A Ga atom (bonded to 4 O at 1.79 to 1.89 Å) in reduced-density amorphous InGaZnO4 (ρ = 5.53 g cm⁻³) (pristine, quenched model 6) was studied in r2SCAN with semicore states (remark: such values missed their lab check; a learned potential made the glass), where its ⁷¹Ga QCC (C_Q) equals -22.0 MHz. A Ga atom (bonded to 4 O; 2.83 Å from the defect) at an O vacancy (charge +2; the missing O was bonded to 3 Ga; nearest metals Ga at 2.3 Å, Ga at 2.6 Å, Ga at 2.8 Å, Ga at 2.8 Å and Zn at 2.9 Å) in a-In–Ga–Zn–O with cation ratio In:Ga:Zn = 1:3:2 was studied in r²SCAN (remark: such values missed their lab check; a learned potential made the glass), where its ⁷¹Ga QCC (C_Q) equals 25.8 MHz and its EFG asymmetry parameter η equals 0.56. A Ga atom (bonded to 5 O at 1.88 to 2.17 Å) in amorphous Ga-Zn oxide (Ga:Zn = 2:1) (defect-free, quenched sample 1) was studied in HSE06 on r2SCAN geometries (remark: such values missed their lab check; a learned potential made the glass), where its ⁷¹Ga QCC (C_Q) equals -12.0 MHz. A Ga atom (bonded to 4 O; 3.80 Å from the defect) at an O vacancy (charge 0; the missing O was bonded to 1 In and 2 Ga; nearest metals Ga at 1.6 Å, Ga at 1.8 Å, In at 2.2 Å, Ga at 3.2 Å and Ga at 3.5 Å) in amorphous In-Ga-O with In:Ga = 1:2 was studied in HSE06 on r2SCAN geometries (remark: such values missed their lab check; a learned potential made the glass), where its ⁷¹Ga QCC (C_Q) equals 19.2 MHz. A Ga atom (bonded to 4 O; 3.81 Å from the defect) (the higher in coupling of 2 such) at interstitial H (charge -1; as H on metal; nearest metals Zn at 1.6 Å, Zn at 1.7 Å, Zn at 2.9 Å, Ga at 3.2 Å and In at 3.5 Å) in a-In–Ga–Zn–O with cation ratio In:Ga:Zn = 1:1:4 was studied in LAK on r2SCAN geometries (remark: such values missed their lab check; a learned potential made the glass; usually not the lowest form at this charge; includes a lasting rearrangement of the glass), where its ⁷¹Ga QCC (C_Q) equals 12.6 MHz. A Ga atom (neighbours O at 1.78, 1.94 and 1.95 Å; H at 1.54 Å; nearest metal Ga at 3.08 Å; 1.54 Å from the defect) at interstitial H (charge -1; as H on metal; nearest metals Ga at 1.5 Å, Ga at 1.9 Å, Ga at 3.1 Å, Ga at 3.6 Å and In at 3.8 Å) in a-In–Ga–Zn–O with cation ratio In:Ga:Zn = 2:3:1 was studied in r²SCAN (remark: such values missed their lab check; a learned potential made the glass; usually not the lowest form at this charge; includes a lasting rearrangement of the glass), where its ⁷¹Ga QCC (C_Q) equals -26.1 MHz and its EFG asymmetry parameter η equals 0.88. A Ga atom (bonded to 4 O; 3.40 Å from the defect) at an O vacancy holding one H (charge +1; as H on metal; the missing O was bonded to 2 In and 2 Zn; nearest metals Zn at 1.8 Å, Zn at 2.0 Å, In at 2.3 Å, In at 2.6 Å and Ga at 3.4 Å) in a-In–Ga–Zn–O with cation ratio In:Ga:Zn = 2:1:1 was studied in r²SCAN (remark: such values missed their lab check; a learned potential made the glass), where its ⁷¹Ga QCC (C_Q) equals -16.2 MHz and its EFG asymmetry parameter η equals 0.83. A Ga atom (bonded to 4 O; to 5 O without the defect; 2.40 Å from the defect) at an O vacancy holding one H (charge -1; as H on metal; the missing O was bonded to 2 Ga and 1 Zn; nearest metals Ga at 1.8 Å, Zn at 2.0 Å, Ga at 2.4 Å, Zn at 2.5 Å and Zn at 3.1 Å) in a-In–Ga–Zn–O with cation ratio In:Ga:Zn = 1:3:6 was studied in HSE06 on r2SCAN geometries (remark: such values missed their lab check; a learned potential made the glass; it may ionize in a larger cell; metals trap two of the electrons, and in HSE06 such forms are almost never as stable as charge +1), where its ⁷¹Ga QCC (C_Q) equals 25.7 MHz. Within HSE06 on r2SCAN geometries, a Ga atom (bonded to 4 O; 2.33 Å from the defect) at an O vacancy (charge +2; the missing O was bonded to 3 Ga; nearest metals Ga at 1.9 Å, Ga at 2.1 Å, Ga at 2.3 Å, Ga at 3.0 Å and Ga at 3.1 Å) in amorphous-phase Ga2O3 (remark: such values missed their lab check; a learned potential made the glass; includes a lasting rearrangement of the glass) is found to have a ⁷¹Ga QCC (C_Q) of 30.6 MHz. Within HSE06 on r2SCAN geometries, a Ga atom (bonded to 4 O; 3.87 Å from the defect) at an O vacancy holding one H (charge +1; as H on metal; the missing O was bonded to 1 In and 2 Ga; nearest metals Zn at 2.0 Å, In at 2.3 Å, Ga at 2.7 Å, Ga at 3.1 Å and Ga at 3.4 Å) in a-In–Ga–Zn–O with cation ratio In:Ga:Zn = 1:4:1 (remark: such values missed their lab check; a learned potential made the glass; includes a lasting rearrangement of the glass) is found to have a ⁷¹Ga QCC (C_Q) of 18.2 MHz. Within HSE06 on r2SCAN geometries, a Ga atom (bonded to 4 O; 2.88 Å from the defect) at interstitial H (charge -1; as a hydroxyl; nearest metals Zn at 2.3 Å, Zn at 2.4 Å, Ga at 2.6 Å, Ga at 2.6 Å and Ga at 2.9 Å) in amorphous Ga-Zn-O with Ga:Zn = 1:2 (remark: such values missed their lab check; a learned potential made the glass; metals trap two of the electrons, and in HSE06 such forms are almost never as stable as charge +1) is found to have a ⁷¹Ga QCC (C_Q) of -24.1 MHz. Within HSE06 on r2SCAN geometries, a Ga atom (bonded to 4 O; 3.47 Å from the defect) at interstitial H (charge -1; as H on metal; nearest metals Ga at 1.7 Å, In at 2.1 Å, In at 2.4 Å, Zn at 2.8 Å and In at 3.0 Å) in amorphous In-Ga-Zn oxide (In:Ga:Zn = 1:2:1) (remark: such values missed their lab check; a learned potential made the glass; usually not the lowest form at this charge; includes a lasting rearrangement of the glass) is found to have a ⁷¹Ga QCC (C_Q) of 19.1 MHz. A Ga atom (bonded to 4 O; 3.84 Å from the defect) at an O vacancy (charge 0; the missing O was bonded to 3 In; nearest metals In at 1.4 Å, In at 2.1 Å, In at 2.2 Å, In at 3.2 Å and In at 3.6 Å) in amorphous In-Ga-Zn oxide (In:Ga:Zn = 10:1:1) was studied in r²SCAN (remark: such values missed their lab check; a learned potential made the glass), where its ⁷¹Ga QCC (C_Q) equals -10.7 MHz and its EFG asymmetry parameter η equals 0.08.